First-principles data

[MS0] BaHfV2O8 [P-3m1], Mo substituting for V, 1 in 6: total magnetic moment per cell = 0.998 μ_B, largest single-site spin moment (m_max) = 0.236 μ_B